First-principles data

SiO2 on (001) silicon (model 4), Si atom (bonded to 5 O at 1.66 to 1.81 Å; 1.8 Å from the defect's centre; 3.9 Å into the amorphous SiO2 from the interface) at an O dangling bond (backed by one Si) (charge -1; 3.1 Å into the amorphous SiO2 from the interface) in a stack; r²SCAN ΔSCF on HSE06 geometries (remark: atoms' shifts narrowly missed their lab check; one small model of the interface; the frozen core made Si's shifts 12% too large in test molecules; includes this model's interface dipole); Si 2p CLS vs. the average BE inside defect-free Si 3.21 eV